Calculated properties

all-electron r²SCAN ΔSCF on r²SCAN+rVV10 geometries gives a C atom (bonded to O and Ni; one of 4 alike) of gaseous tetracarbonylnickel (Ni(CO)4) (one molecule in free space) (remark: its lab check passed, but lacked some of these elements) a ΔEB(C 1s) relative to C bound to 4 H in CH₄(g) of 3.14 eV. HSE06 ΔSCF gives a C atom (bonded to 2 H at 1.09 to 1.10 Å and 2 C at 1.61 Å; bonded to the added H; 0.5 Å into the 4H-SiC from the interface at the Si face (0001) of 4H-SiC) at a regular C-C bond with added 2 H (charge 0; 0.6 Å into the 4H-SiC from the interface at the Si face (0001) of 4H-SiC) in a stack of 4H-SiC/SiO₂ heterostructure formed on the polar faces (model no. 4) (remark: atoms' shifts narrowly missed their lab check; one small model of the interface; the named bond stays whole, and another breaks) a C 1s CLS vs. the mean BE inside defect-free 4H-SiC of 2.29 eV. r²SCAN ΔSCF on r²SCAN+rVV10 geometries predicts that a C atom (in CH3; bonded to 3 H, and to Cu of the surface) of the adsorbed product of the step AlMe* → Al* + Me* (earlier: AlMe3 monomer dissociates at its bond to Me, then the fragment gives Me to the face) on bare Cu(111) surface (adsorbed at an areal density of 1.14/nm²) (remark: not checked against measurements; the product may have lower forms) has a C 1s CLS (reference: C bonded to 3 H and Al in TMAl gas, WF of the adsorbate-free surface added) of -2.07 eV, an initial-state part of the C 1s shift (relative to C bonded to 3 H and Al in gaseous AlMe3, after adding the adsorbate-free surface's work function) of 0.78 eV and a final-state (screening) part of the C 1s shift (relative to C bonded to 3 H and Al in gaseous AlMe3, after adding the adsorbate-free surface's work function) of -2.85 eV. r²SCAN ΔSCF on r²SCAN+rVV10 geometries gives a C atom (in C4H12NSi; bonded to 3 H and N; one of 2 alike) of reacted SiMe3(NMe2) (split into C4H12NSi (on Al and O) and CH3 (on Al)) on bare non-crystalline Al₂O₃ (adsorbed at an areal density of 0.90/nm²) (remark: not checked against measurements; one small patch, and a learned potential made the glass; other products may be lower) a ΔEB(C 1s) relative to C bound to one N and 3 H in gaseous (CH3)3SiN(CH3)2 of 0.55 eV, a ΔBE_initial(C 1s) vs. C bonded to 3 H and N in SiMe3(NMe2)(g) of 1.46 eV and a final-state (relaxation) part of the C 1s binding-energy shift vs C bound to 3 H and one N in gaseous (dimethylamino)trimethylsilane of -0.91 eV. HSE06 ΔSCF on r²SCAN geometries gives a titanium–vacancy defect pair (Ti_Si–Vac_C) in 4H-silicon carbide (4H polytype, charge -2, on the C site with 4 Si at 1.88 to 1.90 Å and the Si site with 4 C at 1.88 to 1.89 Å, atom: C with 3 Si at 1.85 to 1.86 Å and 1 Ti at 2.19 Å, 2.2 Å from the defect) (remark: such values missed their lab check) a C 1s BE shift referenced to the same crystallographic site in the pristine host of -1.40 eV and a C 1s BE shift referenced to the mean over C sites in the pristine host of -1.38 eV. PBEsol ΔSCF on r²SCAN+rVV10 geometries gives a C atom (in C9H17N2O3Zr; bonded to H, 2 C and Zr; one of 5 alike) of the adsorbed product of the step O-Zr(C5H5)(NMe2)2* + O3 → O-Zr(C5H5)(NMe2)(NMeCH2-OOOH)* (earlier: ZrCp(NMe2)3 binds at O-H and loses NMe2 as HNMe2) on OH-terminated α-cristobalite SiO₂(101) bearing 4.9 single Si–OH groups per square nanometer (adsorbed at an areal density of 0.61/nm²) (remark: not checked against measurements; the product may have lower forms) a C 1s ΔBE relative to C bonded to H, 2 C and Zr in gaseous CpZr(NMe2)3 of 0.33 eV. r²SCAN ΔSCF on r²SCAN+rVV10 geometries gives a C atom (in a molecule with no bond to the surface; bonded to 2 H, O and C) of intact adsorbed BuOH on NH₂- and NH-covered beta-phase Si₃N₄(0001) (6.0 and 6.0 per nm², respectively) (adsorbed at an areal density of 0.67/nm²) (remark: not checked against measurements) a core-level C 1s binding-energy shift (relative to C bonded to 2 H, O and C in gaseous BuOH) of -1.60 eV, an initial-state part of the C 1s shift (relative to C bonded to 2 H, O and C in gaseous BuOH) of -0.60 eV and a final-state (screening) part of the C 1s shift (relative to C bonded to 2 H, O and C in gaseous BuOH) of -1.00 eV. r²SCAN ΔSCF on r²SCAN+rVV10 geometries predicts that a C atom (bonded to H and 3 F) of intact adsorbed CHF3 on bare anatase TiO2(101) (coverage 0.86 per nm²) (remark: not checked against measurements) has a C 1s core-level binding energy shift ΔEB referenced to C coordinated by H and 3 F in the free CHF₃ molecule of -1.28 eV, an initial-state contribution to the C 1s core-level shift relative to C bonded to H and 3 F in gaseous CHF₃ of 0.22 eV and a final-state component of the C 1s core-level shift (CLS) vs. C bonded to H and 3 F in gas-phase CHF₃ of -1.50 eV. PBEsol ΔSCF on r²SCAN+rVV10 geometries predicts that a C atom (bonded to 2 H and C, and to 3 W of the surface) of intact adsorbed C2H4 on bare W(110) surface (adsorbed at an areal density of 0.88/nm²) (remark: not checked against measurements) has a work-function-corrected C 1s BE shift (adsorbate-free surface Φ added) relative to C bonded to 2 H and C in gas-phase C₂H₄ of -1.30 eV. CCSD(T) with a fixed core hole on r²SCAN+rVV10 geometries predicts that a C atom (bonded to 3 H and S; one of 2 alike) of gaseous dimethyl disulfide (Me2S2) (one molecule in free space) has a ΔEB(C 1s) relative to C bound to 4 H in CH₄(g) of 0.26 eV. all-electron r²SCAN ΔSCF on r²SCAN+rVV10 geometries predicts that a C atom (bonded to 2 H, O and C; one of 2 alike) of gaseous tetrahydrofuran (THF) (isolated molecule) has a ΔEB(C 1s) relative to C bound to 4 H in CH₄(g) of 1.05 eV. PBEsol ΔSCF on r²SCAN+rVV10 geometries gives a C atom (bonded to H and 2 C, and to Mo of the surface; C-C 1.48 to 1.50 Å, C-surface Mo 2.15 Å) of intact adsorbed Mo(C6H6)2 on bare Mo(110) surface (adsorbed at an areal density of 0.89/nm²) (remark: not checked against measurements; partly dissociated, with a bond stretched by over 18%) a core-level C 1s binding-energy shift (relative to C bonded to H, 2 C and Mo in gaseous Mo(C6H6)2, after adding the adsorbate-free surface's work function) of -1.64 eV. r²SCAN ΔSCF on r²SCAN+rVV10 geometries gives a C atom (in C14H17Ru; bonded to H, 2 C and Ru; one of 8 alike) of the adsorbed product of the step Ru(EtCp)2 → C14H17Ru* + H* (Ru(EtCp)2 dissociates at a C-H bond of an ethyl's CH3) on (2×2) phase of fcc-site O on Ir(111) at 1/4 ML coverage (adsorbed at an areal density of 0.98/nm²) (remark: not checked against measurements; the product may have lower forms; the hole is probably overscreened in this small cell; a charge-transfer final state, so the main line may lie higher) a core-level C 1s binding-energy shift (relative to C bonded to H, 2 C and Ru in gaseous Ru(EtCp)2, the lower in binding energy of 2 such, after adding the adsorbate-free surface's work function) of 0.01 eV, an initial-state part of the C 1s shift (relative to C bonded to H, 2 C and Ru in gaseous Ru(EtCp)2, the lower in binding energy of 2 such, after adding the adsorbate-free surface's work function) of 1.29 eV and a final-state (screening) part of the C 1s shift (relative to C bonded to H, 2 C and Ru in gaseous Ru(EtCp)2, the lower in binding energy of 2 such, after adding the adsorbate-free surface's work function) of -1.28 eV. PBEsol ΔSCF on r²SCAN+rVV10 geometries gives a C atom (bonded to 3 H and Si) of intact adsorbed SiMeCl3 on hydroxylated (1̄11) face of monoclinic-phase HfO₂ bearing 2.3 terminal and 2.3 bridging OH groups per square nanometer (adsorbed at an areal density of 0.76/nm²) (remark: not checked against measurements; at best metastable, as a reacted form is lower) a core-level C 1s binding-energy shift (relative to C bonded to 3 H and Si in gaseous SiMeCl3) of -1.38 eV. r²SCAN ΔSCF on r²SCAN+rVV10 geometries gives a C atom (bonded to H and 2 C, and to Ge of the surface) of intact adsorbed RuCp2 on clean Ge(100)-p(2×2) with buckled dimers (adsorbed at an areal density of 0.78/nm²) (remark: not checked against measurements; partly dissociated, with a bond stretched by over 18%) a core-level C 1s binding-energy shift (relative to C bonded to H, 2 C and Ru in gaseous RuCp2) of -1.11 eV, an initial-state part of the C 1s shift (relative to C bonded to H, 2 C and Ru in gaseous RuCp2) of 0.82 eV and a final-state (screening) part of the C 1s shift (relative to C bonded to H, 2 C and Ru in gaseous RuCp2) of -1.93 eV. PBEsol ΔSCF on r²SCAN+rVV10 geometries predicts that a C atom (in C7H9; bonded to H and 2 C, and to Ru of the surface; C-C 1.43 to 1.45 Å, C-surface Ru 2.23 Å; one of 3 alike) of the adsorbed product of the step Ru(EtCp)2 → Ru(EtCp)* + EtCp* on Ru(0001) surface with a 1/4 ML p(2×2) oxygen adlayer in hcp hollow sites (adsorbed at an areal density of 0.99/nm²) (remark: not checked against measurements; the product may have lower forms) has a core-level C 1s binding-energy shift (relative to C bonded to H, 2 C and Ru in gaseous Ru(EtCp)2, the lower in binding energy of 2 such, after adding the adsorbate-free surface's work function) of -0.40 eV. PBEsol ΔSCF on r²SCAN+rVV10 geometries predicts that a C atom (bonded to 3 H and Si; one of 2 alike) of intact adsorbed SiMe2(NMe2)2 on clean MgO(100) (adsorbed at an areal density of 0.71/nm²) (remark: not checked against measurements) has a C 1s core-level shift with respect to C bound to 3 H and Si in gaseous bis(dimethylamino)dimethylsilane of -0.15 eV. PBEsol ΔSCF on r²SCAN+rVV10 geometries gives a C atom (in C5HF6O2; bonded to O and 2 C; one of 2 alike) of reacted hexafluoroacetylacetone (enol) (split into C5HF6O2 (on Y) and H (on O)) on fluorinated bixbyite Y2O3(111), with 3.1 bridging F per nm² (coverage 0.52 per nm²) (remark: not checked against measurements; other products may be lower; less sure, as electrons probably drifted into a level that the hole pulls down) a core-level C 1s binding-energy shift (relative to C bonded to O and 2 C in gaseous Hhfac, a mean over 2 such atoms) of -1.97 eV. HSE06 ΔSCF on r²SCAN+rVV10 geometries predicts that a C atom (in CH3; bonded to 3 H, and to Al of the surface) of reacted SiMe3(NHSiMe3) (split into C5H16NSi2 (on Al and N) and CH3 (on Al)) on bare AlN(10-10) (coverage 0.59 per nm²) (remark: not checked against measurements; other products may be lower) has a core-level C 1s binding-energy shift (relative to C bonded to 3 H and Si in gaseous SiMe3(NHSiMe3)) of -1.74 eV. r²SCAN ΔSCF on r²SCAN+rVV10 geometries predicts that a C atom (bonded to 3 H and Si; one of 6 alike) of intact adsorbed SiMe3(NHSiMe3) on clean Si(100)-p(2×2) with buckled dimers (adsorbed at an areal density of 0.85/nm²) (remark: not checked against measurements; at best metastable, as a reacted form is lower) has a core-level C 1s binding-energy shift (relative to C bonded to 3 H and Si in gaseous SiMe3(NHSiMe3)) of -0.17 eV. PBEsol ΔSCF on r²SCAN+rVV10 geometries predicts that a C atom (bonded to H and 2 C; one of 2 alike) of intact adsorbed CoCp2 on distorted form of the adsorbate-free c-TaN(100) surface (adsorbed at an areal density of 0.65/nm²) (remark: not checked against measurements; the thin slab distorts; the surface is metastable, as it has a lower form; partly dissociated, with a bond stretched by over 18%; the slab is probably too thin, so it may be 0.4 eV off) has a shift in C 1s core ionisation energy (binding energy plus adsorbate-free surface work function) relative to carbon attached to 4 H in CH₄ gas of -2.84 eV. PBEsol ΔSCF on r²SCAN+rVV10 geometries gives a C atom (bonded to 3 H and N; one of 8 alike) of intact adsorbed Hf(NMe2)4 on bare amorphous InGaZnO4 (coverage 0.86 per nm²) (remark: not checked against measurements; one small patch, and a learned potential made the glass; partly dissociated, with a bond stretched by over 18%) a core-level shift of C 1s, referenced to C bonded to 3 H and N in isolated Hf(NMe2)4, mean of 8 such atoms of 0.55 eV. r²SCAN ΔSCF on r²SCAN+rVV10 geometries predicts that a C atom (in C7H12HfNO; bonded to 3 H and N; one of 2 alike) of the adsorbed product of the step O-Hf(C5H5)(NMe2)2* + H2O → O-Hf(C5H5)(NMe2)(OH)* + HNMe2 (earlier: HfCp(NMe2)3 binds at O-H and loses NMe2 as HNMe2) on amorphous Ta2O5 with 4.7 OH per nm² (coverage 0.79 per nm²) (remark: not checked against measurements; one small patch, and a learned potential made the glass; the surface is metastable, as it has a lower form; the product may have lower forms) has a ΔEB(C 1s) relative to C bound to one N and 3 H in gaseous (C5H5)Hf[N(CH3)2]3 of -0.55 eV, an initial-state component of the C 1s chemical shift with respect to C with one N and 3 H neighbours in cyclopentadienyl tris(dimethylamino)hafnium vapour of 0.33 eV and a final-state (relaxation) contribution to the C 1s binding-energy shift vs C bound to 3 H and one N in gaseous CpHf(NMe2)3 of -0.88 eV. HSE06 ΔSCF on r²SCAN+rVV10 geometries predicts that a C atom (in C8H24N4Ta; bonded to 3 H and N; one of 8 alike) of the adsorbed product of the step O-H* + Ta(NMe2)5 → O-Ta(NMe2)4* + HNMe2 on hydroxylated wurtzite ZnO(101̄0) slab with surface densities of 3.0 terminal OH, 3.0 bridging OH and 3.0 H₂O per nm² (adsorbed at an areal density of 0.75/nm²) (remark: not checked against measurements; the product may have lower forms) has a C 1s XPS binding-energy shift relative to C bonded to 3 H and N in gas-phase pentakis(dimethylamino)tantalum of -0.78 eV.